When the reaction TiI4 → TiI3* + I* at a full inhibitor layer of aniline (bound by aniline → C6H6N* + ½ H2; 4.5 per nm²) on clean TiN(100) surface (1.78 nm² cell) is calculated with r2SCAN+rVV10 (remark: an unconfirmed saddle), the transition-state Bader charge of the reacting I atom is -0.59 e.